DFT results

At the TASK level, interstitial zinc near the interface between amorphous SiO2 and amorphous InGaZnO4 in model 2 (0.7 Å deep in the amorphous SiO2 measured from interface #1, number of O bonds 4 for charge +2 e and 4 for charge 0 e) (remark: one site in one model; includes a wider rearrangement of the stack; the same calculation in HSE06 missed its lab check) shows a (+2/0) charge transition level above the a-InGaZnO4 VBM of 1.95 eV.